Computed values

With HSE12s, we obtain for Sc2TiN3 (Immm) (on the lattice of Sc2ZrN3) a calculated energy band gap of 0.00 eV.